DFT results

reduced-density amorphous InGaZnO4 (ρ = 5.24 g cm⁻³), In atom (with a share of the trapped electrons; neighbours O at 2.20 and 2.57 Å; nearest metal In at 3.46 Å; 2.91 Å from the defect) at interstitial H (charge -1; as a hydroxyl; nearest metals Zn at 2.4 Å, Zn at 2.4 Å, Ga at 2.6 Å, In at 2.9 Å and In at 3.5 Å)
functional: DFT (r2SCAN)
remark: not checked against measurements; a learned potential made the glass; it may ionize in a larger cell; metals trap two of the electrons, and in HSE06 such forms are almost never as stable as charge +1; without the cell's charged background, about 0.2 eV higher per unit of positive charge; with the core hole its sign may differ
initial-state In 1s core-level shift (CLS) from the mean In binding energy in the defect-free film: -0.16 eV
change in the atom's initial-state In 1s binding energy on introducing the defect: -0.29 eV